Calculated properties

| compound | space group | theory | result |
|---|---|---|---|
| Sc2AlN3 | I4/mmm | PET-OMat-S+D3(BJ) (machine-learned potential) | Hill shear modulus 164.9 GPa; Hill-averaged Young's modulus 394.4 GPa |
| MgTiB4 | Immm | PET-MAD-S 1.6 (machine-learned potential) | Hill shear modulus 151.7 GPa; Hill-averaged Young's modulus 341.1 GPa; maximum zone-centre vibrational frequency of the computational cell 794.4 cm⁻¹; ΔE_mix vs. P6/mmm MgB2 and P6/mmm TiB2 36.94 meV per atom; ν_VRH 0.125; longitudinal wave speed c_L in a polycrystal 9.958 km s⁻¹ |